Simulation summary

| formula | space group | system | method | remark | result |
|---|---|---|---|---|---|
| threefold-coordinated Si atom with one dangling bond and three Si neighbours, near the interface between Al$_2$O$_3$ and Si(001) | - | 0.9 Å into the Si from interface 1, the upper (001) face of Si against Al2O3, total charge 0, reaction: Si• + H2 → Si-H + H | RPBE + transition-state theory with a kT/h prefactor | one path at one site in one model; the bonds that change differ from those named; the released atom ends up bonded, not free; the same calculation in HSE06 missed its lab check | order of magnitude, log10(k/s⁻¹), of the forward rate with zero-point vibrational energy correction at 125 °C 2.7; order of magnitude, log10(k/s⁻¹), of the forward rate with zero-point vibrational energy correction at 400 °C 7.1; log10 k$_r$ (s⁻¹, ZPE-corrected, T = 125 °C) -1.7; log10 k$_r$ (s⁻¹, ZPE-corrected, T = 400 °C) 4.5 |
| HfCl$_4$ adsorbed on hydroxylated wurtzite ZnO(10$\bar{1}$0), with 3.0 terminal OH, 3.0 bridging OH and 3.0 H$_2$O per nm² | - | coverage 0.75 per nm², intact | r2SCAN+rVV10 | a bond of the surface opens | E$_{def}$(surface) 3.01 eV; distortion energy of the adsorbate, E$_{dist}$,ads 2.64 eV; interaction energy of the strained adsorbate and surface in the distortion/interaction analysis -8.02 eV; nonlocal correlation contribution to the adsorption energy (dispersion) -0.66 eV; ΔZPVE upon adsorption 0.03 eV; highest adsorbate harmonic frequency 335 1/cm |
| freestanding ZrO$_2$ membrane with ($\bar{1}$11) faces and 6 cation layers, derived from the monoclinic P21/c polymorph | - | bare, doped with 2 Al for Zr and 1 O vacancy per 44 Å² cell, dopants in the outermost cation layer | LDA on r2SCAN+rVV10 geometries | the same calculation in r2SCAN+rVV10 missed its lab check; the doped film is only metastable with the dopants in the middle | dopant site energy relative to the mid-film position (negative = more stable) -0.596 eV per Al |
| gaseous Hf(MeCp)(NMe2)3 | - | name: tris(dimethylamido)(methylcyclopentadienyl)hafnium | binary-encounter-Bethe (BEB) theory on Hartree-Fock orbitals with an ωB97M-V threshold | not checked against measurements; Hartree-Fock's electronic state may differ from DFT's | total ionisation cross section σ$_{ion}$ for 8 eV electrons 0.207 Å²; total ionisation cross section σ$_{ion}$ for 10 eV electrons 1.25 Å²; total ionisation cross section σ$_{ion}$ for 12 eV electrons 2.96 Å²; total ionisation cross section σ$_{ion}$ for 15 eV electrons 6.35 Å²; total ionisation cross section σ$_{ion}$ for 20 eV electrons 14.7 Å²; total ionisation cross section σ$_{ion}$ for 30 eV electrons 27.5 Å² |
| a shorted capacitor of wurtzite Al0.67Sc0.33N (0001) between Pd(111) electrodes | - | 8 cation planes thick, ordered alloy with zigzag chains of the rarer cation, fcc Pd strained to fit the film, abrupt single-domain model | r2SCAN+rVV10 | not checked against measurements | minimum principal strain of the electrode matched to the film (tensile positive) 2.2 %; highest eigenvalue of the in-plane strain tensor of the electrode matched to the film (tension positive) 2.7 % |
| interstitial H near the interface of pseudomorphic Si on Si0.75Ge0.25(001) | - | 8.2 Å into the Si0.75Ge0.25 from interface 1, bonded to 2 Si at charge +1, bonded to 1 Si at charge -1 | DFT-HSE06 | one site in one model; a metastable level; this method missed its lab check | Franck–Condon (vertical) charge transition level, +1 → 0, above the Si$_{0.75}$Ge$_{0.25}$ valence band edge 0.81 eV; E$_{relax}$ after vertical transition (+1 → 0) 0.05 eV; Franck–Condon (vertical) charge transition level, 0 → +1, above the Si$_{0.75}$Ge$_{0.25}$ valence band edge 0.70 eV; E$_{relax}$ after vertical transition (0 → +1) 0.05 eV; mass-weighted displacement ΔQ between charge states +1 and 0 0.9 amu^½ Å |
| tin on the gallium site with added hydrogen near the interface of a-Al$_2$O$_3$ on a-InGaZnO$_4$ | - | 2.5 Å into the amorphous InGaZnO4 from interface 1 | DFT-r2SCAN | one site in one model; this method missed its lab check | oxygen-hydrogen bond length, charge state +2 0.976 angstrom; oxygen–hydrogen harmonic stretching wavenumber, charge state +2 3508 1/cm; anharmonic O-H stretch LVM frequency, charge state +2 3266 1/cm; harmonic O–²H stretching frequency, charge state +2 2554 1/cm; ν$_{anh}$(O-D), charge +2 2426 1/cm |
| Ti in place of one Rh atom 0.2 Å below the Al/Rh-terminated RhAl(110) surface | - | - | rev-vdW-DF2 | this method missed its lab check on pure metals | substitution energy of Ti for Rh relative to bulk Ti and bulk Rh 1.66 eV; E$_{segr}$ from a like site at 4.3 Å depth to this site (negative if exothermic) -0.70 eV |
| wurtzite AlN with Mg on 8.33% of the cation sites and Zr on 8.33% of the cation sites | - | (0001) film at +3% biaxial strain, one quasi-random Al40Mg4Zr4N48 cell | DFT (LDA) | the same calculation in r2SCAN+rVV10 missed its lab check | k$_t$^2 29.5 % |
| amorphous InGaZnO_x (In/Ga/Zn molar ratio 1/1/2) | - | interstitial H (charge 0; as H on metal; nearest metals Zn at 1.7 Å, In at 2.2 Å, Zn at 2.4 Å, Zn at 2.6 Å and Zn at 3.2 Å) | LAK on r2SCAN geometries | not checked against measurements; a learned potential made the glass; the structure isn't a minimum in HSE06; this form is never the stable one in HSE06 | RMS field spread σ$_B$ of the whole In, Ga and H EPR hyperfine pattern about its center of gravity 20.1 mT; standard deviation of the complete electron paramagnetic resonance line shape from hyperfine coupling to all indium, gallium and hydrogen nuclei but the single largest contributor 13.6 mT; spin participation ratio (as a fraction of a cell of about 160 atoms) 0.048 |
| yttrium replacing zirconium paired with a vacancy of oxygen at the 180-degree domain wall on (010) in polar orthorhombic (Pca21) ZrO$_2$ | - | with the tetragonal pattern kept and the polar layers in register, charge +1, defect at (0, 0, 0) and (-0.25, -0.25, -0.25) of the non-polar parent's cell, 3-fold O site, one defect per 54 Å² of wall, wall moving with oxygen staying in its cation tetrahedron | PBEsol on r2SCAN+rVV10 geometries | not checked against measurements; the defect's form is only metastable; the wall slides freely from some places; only estimated from the clean wall's barrier; uncorrected for its images' field, which can attract the wall | E$_a$ for domain-wall motion past the defect (overall, easy direction) 1.220 eV; overall energy barrier for the domain wall to pass the defect, harder direction 1.267 eV |
| aqueous half-reaction [Cr(H2O)6]³⁺ + e⁻ ⇌ [Cr(H2O)6]²⁺ | - | - | LC-ωPBE-D3(BJ)/SMD//B3LYP-D4 with no outer waters and a literature proton hydration energy | the same calculation in ωB97M-V/SMD missed its lab check; the method's mean absolute error on like measurements is 0.44 V | standard electrode potential vs SHE 0.46 V |
| reaction Ir(CH2CHCH2)3(g) + 3/2 H2(g) → Ir(s) + 9/2 C2H4(g) | - | - | r2SCAN+rVV10//rev-vdW-DF2 | this method missed its lab check, putting depositions too far uphill | electronic energy of reaction -0.05 eV; reaction free energy ΔG(T = 200 °C, p$_i$ = 1 bar for each gas) -1.84 eV; reaction free energy ΔG(T = 300 °C, p$_i$ = 1 bar for each gas) -2.22 eV; reaction free energy ΔG(T = 400 °C, p$_i$ = 1 bar for each gas) -2.59 eV |
| HfZrO$_4$ (HZO) | Pc | vacancy–H defect pair (Vac$_\text{O}$–H$_\text{i}$), polar orthorhombic phase, Hf and Zr in alternate (001) planes, charge -2, spin 1/2, on the O site with 1 Hf and 2 Zr at a mean 2.11 Å, about C1 symmetry, nucleus: Hf with 7 O at 2.02 to 2.28 Å, 3.39 Å from the atom with the most spin | DD-PBE0 on HSE06 geometries | hardly checked against measurements for such a metal; the isotropic part lacks core polarization | Hf-177 isotropic HFCC -5.67 MHz; axial hyperfine constant b of hafnium-177 with A∥ = a + 2b -0.53 MHz |
| clean cobalt (0001) surface | - | tricarbonyl(trimethylenemethane)ruthenium adsorbed on a full inhibitor layer of acetylacetone (enol) (bound by Hacac → C5H7O2* + ½ H2; 2.7 per nm²), 1.47 nm² cell | r2SCAN+rVV10 | - | minimum interatomic distance between H of the adsorbed molecule and O of the inhibitor layer 2.49 angstrom; Ru height of the precursor above the pristine layer's top heavy atom 3.4 angstrom; q$_{Bader}$ of the adsorbed molecule -0.01 e |
| 75 cat.% Zr-doped tetragonal HfO$_2$ (P42/nmc), dopants filling adjacent cation planes in turn normal to the polar-phase b axis | - | stress-free, Zr24Hf8O64 cell | DFT (LDA) | not checked against measurements | mean optical dielectric constant 5.50 |
| gaseous CFBrI2 | - | name: bromofluorodiiodomethane | ωB97X-D3(BJ) | - | q$_{Hirshfeld}$(C) 0.00 e; q$_{Hirshfeld}$(F) -0.07 e; q$_{Hirshfeld}$(Br) 0.00 e; Hirshfeld charge on each I atom 0.04 e |
| gas-phase dissociation GeH2MeCl → GeHMeCl + H | - | - | CCSD(T)//ωB97X-D3(BJ) | not checked against measurements | bond dissociation energy at 0 K 3.57 eV |
| MnP-type nickel monosilicide | Pnma | diffusion of the Au$_\text{Ni}$-Vac$_\text{Ni}$ complex, path: the lowest for long-range travel along one line | RPBE | a rival form or path lies close; not checked against measurements | migration volume (positive if pressure raises the barrier) 3.3 Å3; slope of migration energy vs. tensile biaxial strain in the (001) plane 1 meV/%; strain derivative of the migration barrier for uniaxial stress along [100] (tensile strain positive) 16 meV/% |
| reaction Me-amd* → CH3NC(CH3)NCH2* + H* on Al-terminated RuAl(100) | - | Me-amd: N,N'-dimethylacetamidinate | rev-vdW-DF2 | not checked against measurements | energy change of the surface reaction, each species adsorbed on its own 0.43 eV |
| β-Ga$_2$O$_3$ (C2/m) with 4.17% W occupancy of the Ga sublattice (N_W = 1.6×10²¹ cm⁻³) | - | periodic array of neutral dopants, site beside 6 O, at the undoped r2SCAN lattice, site symmetry m, no spin-orbit coupling | HSE06 on r2SCAN geometries | not checked against measurements | calculated mean energy of the lowest majority-spin impurity band in the gap (above the valence band edge) 3.45 eV; calculated bottom of the lowest majority-spin impurity band in the gap (above the valence band edge) 3.39 eV; calculated top of the lowest majority-spin impurity band in the gap (above the valence band edge) 3.49 eV; filling of the lowest majority-spin dopant-induced band inside the gap 100 %; share on W of the lowest majority-spin impurity band in the gap 80 %; share on W's neighbors of the lowest majority-spin impurity band in the gap 9 % |
| amorphous Y2O3 on amorphous SiO2 | - | O atom (bonded to 2 Si at 1.64 Å and 1 Y at 2.52 Å; 1.3 Å into the amorphous SiO2 from the interface) in a stack | DFT-HSE06 | one small model of the interface | ground-state IAO charge of O -0.89 e |
| acetic acid adsorbed on α-cristobalite SiO2(101) with 4.9 Si-CH3 per nm² | - | coverage 0.61 per nm², intact | ωB97M-V//r2SCAN+rVV10 | not checked against measurements | binding energy to the surface (negative if bound) -0.50 eV |
| gas-phase ion-pair formation e⁻ + Ir(CO)(CNMe) → Ir(CO)⁺ + CNMe⁻ (as loosely held pieces) + e⁻ | - | CNMe: methyl isocyanide | PBE0-D3(BJ)//ωB97X-D3(BJ) | not checked against measurements | minimum energy thermochemically required for the reaction at 0 K 11.35 eV |